Computed values

| compound | case | method | remark | result |
|---|---|---|---|---|
| an O vacancy near the interface of orthorhombic HfO2(100) on amorphous SiO2 | 5.9 Å into the amorphous SiO2 from interface 2, at a site bonded to 2 Si | DFT-HSE06 | one site in one model | total spin magnetic moment (q = +1) 1 μ_B; d_min(Si–Si) across the vacancy, q = +1 2.94 angstrom; peak single-atom spin from Hirshfeld population analysis, on Si, in the +1 charge state 0.33 μ_B |
| vacant O site with 2 N occupying 2 adjacent O sites, near the amorphous SiO₂/amorphous InGaZnO₄ interface | 6.4 Å into the a-InGaZnO₄ from interface 1 | DFT-HSE06 | one site in one model; the defect moves or rebonds away from this site | total spin magnetic moment (q = +6) 0.00 μ_B |
| C on Si's site with added H near the interface of pseudomorphic Si0.75Ge0.25 on Si(001) | 3.4 Å from interface 1 on the Si₀.₇₅Ge₀.₂₅ side | DFT-HSE06 | one site in one model | total spin magnetic moment (q = +1) 0.00 μ_B |
| vacant O site with 2 N occupying 2 adjacent O sites, near the amorphous HfO₂/amorphous Al₂O₃ interface | 0.1 Å into the a-Al₂O₃ from interface 1 | DFT-HSE06 | one site in one model | total spin magnetic moment (q = -1) 1 μ_B; peak single-atom spin from Hirshfeld population analysis, on Hf, in the -1 charge state 0.37 μ_B |
| O_i near the o-Hf₀.₅Zr₀.₅O₂(100)/a-SiO₂ interface | 1.2 Å past interface 1 into the amorphous SiO₂, for q = +2 bound to 1 O + 1 Si, for q = -2 bound to 1 Hf + 1 Si | DFT-HSE06 | one site in one model | total spin magnetic moment (q = 0) 0.00 μ_B; shortest bond length of the O atom, to O, charge state 0 1.439 angstrom; q_IAO(O), charge state 0 -0.45 e |
| regular Si atom (as a self-trapping site) near the interface of HfO2/SiO2 on Si(001) | in a-HfO₂, 0.2 Å from interface 2, the first SiO₂–HfO₂ interface, 4-fold O-coordinated site | DFT-HSE06 | one site in one model | total spin magnetic moment (q = 0) 0.00 μ_B |
| V_Ga + H near the Al₂O₃/GaN(0001) interface | depth 3.4 Å in the GaN, Ga-polar (0001) face against Al₂O₃, interface 1 | DFT-HSE06 | one site in one model; the defect moves or rebonds away from this site | total spin magnetic moment (q = +2) 0.00 μ_B; shortest interatomic distance from the H atom to a bonded neighbour, N, charge state +2 1.054 angstrom; q_IAO(H), charge state +2 0.29 e |
| Si dangling bond (backed by two C and one N) with added OH near the interface of nitrided SiO2 on 4H-SiC(11-20) | 4H-SiC side, 0.7 Å from interface no. 1 | DFT-HSE06 | one site in one model; its depth differs with its charge | total spin magnetic moment (q = 0) 0.00 μ_B |
| isolated Cl atom on free-standing 1L h-BN with a hexagonal six-atom pore whose 6 rim atoms are each bonded to one H | at the penetration transition state | RPBE-D3(0) on r2SCAN+rVV10 geometries | - | net magnetic moment 1 μ_B |
| silicon substituting for hafnium near the interface of amorphous HfO₂ on amorphous InGaZn₄O₇ | interface 1, depth 5.4 Å into a-HfO₂, 7 oxygen neighbors | DFT-HSE06 | one site in one model | total spin magnetic moment (q = 0) 0.00 μ_B; shortest interatomic distance from the Si atom to a bonded neighbour, O, charge state 0 1.611 angstrom; q_IAO(Si), charge state 0 1.70 e |
| vacant N site near the boundary between SiO₂ and GaN(1-100) | GaN side of interface 1, depth 1.7 Å, 4 Ga first neighbours | DFT-HSE06 | one site in one model | total spin magnetic moment (q = +3) 0.00 μ_B; d_min(Ga–Ga) across the vacancy, q = +3 3.73 angstrom |
| O interstitial near the Si(001) interface with Si₂N₂O | within amorphous Si₂N₂O, 4.4 Å off interface 1, attached to 2 Si in charge state q = 0, to 3 Si in charge state q = -2 | DFT-HSE06 | one site in one model | total spin magnetic moment (q = 0) 0.00 μ_B; shortest interatomic distance from the O atom to a bonded neighbour, Si, charge state 0 1.575 angstrom; q_IAO(O), charge state 0 -0.87 e |
| near-interfacial O vacancy in the am-Al₂O₃/ZnO(11-20) heterostructure | interface 1, depth 5.3 Å into a-Al₂O₃, 3 aluminum neighbors | DFT-HSE06 | one site in one model | total spin magnetic moment (q = +1) 1 μ_B; d_min(Al–Al) across the vacancy, q = +1 3.31 angstrom; peak single-atom spin from Hirshfeld population analysis, on Al, in the +1 charge state 0.42 μ_B |
| SiO₂ on (001) silicon (model 3) | Si dangling bond (backed by three Si, a centre of the Pb family) with added S near the interface, z = 0.9 Å into Si, with z = 0 at interface 1 | DFT-HSE06 | one site in one model; the passivant also bonds to other atoms; its rebonding leaves an atom further out short of a bond | total spin magnetic moment (q = -1) 0.00 μ_B; shortest interatomic distance from the S atom to a bonded neighbour, Si, charge state -1 2.109 angstrom; q_IAO(S), charge state -1 -0.41 e |
| regular O atom (as a self-trapping site) near the interface of SiO2 on Si3N4 | interface 1, depth 2.5 Å into a-SiO₂, 2 silicon neighbors | DFT-HSE06 | one site in one model | total spin magnetic moment (q = 0) 0.00 μ_B |
| an O vacancy with added 2 H near the interface of amorphous Al2O3 on β-Ga2O3(-201) | 0.7 Å into the amorphous Al2O3 from interface 2 | DFT-HSE06 | one site in one model | total spin magnetic moment (q = +2) 0.00 μ_B |
| an O vacancy with added H near the interface of amorphous La2O3 on amorphous SiO2 | 1.8 Å into the amorphous La2O3 from interface 1 | DFT-HSE06 | one site in one model; the passivant doesn't stay bonded at the defect | total spin magnetic moment (q = +3) 0.00 μ_B; shortest interatomic distance from the H atom to a bonded neighbour, O, charge state +3 1.006 angstrom; q_IAO(H), charge state +3 0.34 e |
| Si vacancy near the SiO₂/Si₀.₇₅Ge₀.₂₅(110) interface (Si₀.₇₅Ge₀.₂₅ strained to Si) | 6.5 angstroms inside the Si₀.₇₅Ge₀.₂₅ from interface 2, at a site with 2 Ge and 2 Si bonds | DFT-HSE06 | one site in one model; the defect moves or rebonds away from this site | total spin magnetic moment (q = -3) 1 μ_B; minimum Si-Ge distance across the vacancy (q = -3) 2.46 angstrom; peak single-atom spin from Hirshfeld population analysis, on Ge, in the -3 charge state 0.15 μ_B |
| aluminum substituting for indium near the interface of amorphous Al₂O₃ on amorphous In₃GaZn₂O₈ | interface 1, depth 0.1 Å into a-Al₂O₃, 5 oxygen neighbors | DFT-HSE06 | one site in one model | total spin magnetic moment (q = +2) 0.00 μ_B; shortest interatomic distance from the Al atom to a bonded neighbour, O, charge state +2 1.758 angstrom; q_IAO(Al), charge state +2 1.33 e |
| W vacancy near the interface of amorphous HfO₂ on monolayer WS₂ | 3.1 Å from interface 2 on the monolayer WS₂ side, 6-fold S-coordinated site | HSE06+D3(BJ) | one site in one model; the carrier is trapped on other atoms nearby | total spin magnetic moment (q = -3) 1 μ_B; d_min(S–S) across the vacancy, q = -3 3.02 angstrom; peak single-atom spin from Hirshfeld population analysis, on W, in the -3 charge state 0.32 μ_B |
| La on the Si site near the interface of Si₄O₅N₂ on Si(001) | 1.5 Å deep in the a-Si₄O₅N₂ layer measured from interface 2, bonded to 1 N and 3 O | DFT-HSE06 | one site in one model | total spin magnetic moment (q = -1) 0.00 μ_B; shortest interatomic distance from the La atom to a bonded neighbour, O, charge state -1 2.173 angstrom; q_IAO(La), charge state -1 1.24 e |
| threefold-coordinated Ge site (two Ge neighbors, one O neighbor) with Cl added to its dangling bond near the Al₂O₃/Ge(001) boundary | bottom interface Ge(001)/Al₂O₃, no. 2, 0.2 Å on the Ge side | DFT-HSE06 | one site in one model | total spin magnetic moment (q = -1) 1 μ_B; shortest interatomic distance from the Cl atom to a bonded neighbour, Ge, charge state -1 2.311 angstrom; q_IAO(Cl), charge state -1 -0.24 e; peak single-atom spin from Hirshfeld population analysis, on Ge, in the -1 charge state 0.32 μ_B |
| Ge dangling bond backed by Si_2Ge, with added F, in the interface region of SiO₂ on a strain-relaxed Si₀.₅Ge₀.₅(001) substrate | 0.9 Å from interface 1 on the Si₀.₅Ge₀.₅ side | DFT-HSE06 | one site in one model | total spin magnetic moment (q = 0) 0.00 μ_B; shortest interatomic distance from the F atom to a bonded neighbour, Ge, charge state 0 1.768 angstrom; q_IAO(F), charge state 0 -0.54 e |
| interstitial H near the interface of SiO2 on Ge(001) | 1.0 Å into the amorphous SiO2 from interface 2, bonded to 1 O at charge +1, bonded to 1 O at charge -1 | DFT-HSE06 | one site in one model | total spin magnetic moment (q = +1) 0.00 μ_B; shortest interatomic distance from the H atom to a bonded neighbour, O, charge state +1 0.969 angstrom; q_IAO(H), charge state +1 0.44 e |
| interstitial-type O defect near the boundary of non-crystalline Al₂O₃ on non-crystalline InGa₃Zn₂O₈ | layer: amorphous Al₂O₃, distance from interface 1: 5.4 Å, bonded atoms: 1 Al + 1 O (charge 0), 3 Al (charge -2) | DFT-HSE06 | one site in one model | total spin magnetic moment (q = 0) 0.00 μ_B; shortest bond length of the O atom, to O, charge state 0 1.454 angstrom; q_IAO(O), charge state 0 -0.46 e |
| vacant O site near the amorphous HfO₂/monolayer WSe₂ interface | interface 1, depth 5.2 Å into a-HfO₂, 4 hafnium neighbors | HSE06+D3(BJ) | one site in one model | total spin magnetic moment (q = +2) 0.00 μ_B; d_min(Hf–Hf) across the vacancy, q = +2 3.40 angstrom |
| an N dangling bond (backed by two Si) with added F near the interface of Si3N4 on the polar faces of GaN | 1.8 Å into the amorphous Si3N4 from interface 2, the N face, (000-1), of GaN against Si3N4 | DFT-HSE06 | one site in one model; the passivant doesn't stay bonded at the defect; the defect moves or rebonds away from this site | total spin magnetic moment (q = -2) 0.00 μ_B; shortest interatomic distance from the F atom to a bonded neighbour, Si, charge state -2 1.615 angstrom; q_IAO(F), charge state -2 -0.56 e |
| interstitial O near the interface of amorphous HfO2 on amorphous InGa3Zn2O8 | 0.7 Å into the amorphous HfO2 from interface 1, bonded to 1 O at charge +2, bonded to 2 Hf + 2 Zn at charge -2 | DFT-HSE06 | one site in one model; its depth differs with its charge | total spin magnetic moment (q = +1) 1 μ_B; shortest bond length of the O atom, to O, charge state +1 1.314 angstrom; q_IAO(O), charge state +1 -0.21 e; peak single-atom spin from Hirshfeld population analysis, on O, in the +1 charge state 0.58 μ_B |
| interstitial hydrogen near the interface between amorphous Al₂O₃ and monolayer MoS₂ | on the a-Al₂O₃ side, 2.4 Å from interface 1, bonds: 1 O at charge +1, 1 H at charge -1 | HSE06+D3(BJ) | one site in one model; the defect moves or rebonds away from this site | total spin magnetic moment (q = -1) 0.00 μ_B; shortest bond length of the H atom, to H, charge state -1 0.747 angstrom; q_IAO(H), charge state -1 -0.01 e |
| one Br atom on free-standing graphene with a divacancy whose 4 rim atoms are replaced by N and O in turn | at the penetration transition state | rev-vdW-DF2 on r2SCAN+rVV10 geometries | bonds of the sheet break open | net magnetic moment 0.58 μ_B |
| Y_i in amorphous AlN | charge state +1, averaged over cells | DFT-r2SCAN | a learned potential made the glass | M_tot at the migration TS 0.0 μ_B; NN distance of Y (migration transition state, TS) 2.15 angstrom; saddle-point strain energy of the amorphous network during migration 9.80 eV |
| N on O's site near the interface of SiO2 on the polar faces of Al0.25Ga0.75N | 5.6 Å into the amorphous SiO2 from interface 1, the metal face, (0001), of Al0.25Ga0.75N against SiO2, at a site bonded to 2 Si | DFT-HSE06 | one site in one model | total spin magnetic moment (q = -1) 0.00 μ_B; shortest interatomic distance from the N atom to a bonded neighbour, Si, charge state -1 1.626 angstrom; q_IAO(N), charge state -1 -1.23 e |